When an O atom (bonded to 1 In and 3 Zn at 1.95 to 2.12 Å) (the lower in coupling of 2 such) in amorphous In-Zn oxide (In:Zn = 1:3) (defect-free, quenched sample 6) is calculated with HSE06 on r²SCAN geometries (remark: such values missed their lab check; a learned potential made the glass), the NQCC C_Q for ¹⁷O is -2.78 MHz.

When an O atom (bonded to 3 In and 1 Zn at 1.94 to 2.42 Å) in amorphous indium zinc oxide with an atomic In:Zn ratio of 1:1 (quenched structure 5, no defects) is calculated with HSE06 on r²SCAN geometries (remark: such values missed their lab check; a learned potential made the glass), the NQCC C_Q for ¹⁷O is 4.37 MHz.